Simulation summary

Compound & Symmetry & Method & Adsorption energy of N by RPBE [eV] \\
\hline
intermetallic ThRhSn (11-21) & P-62m, hexagonal & RPBE & -1.20 \\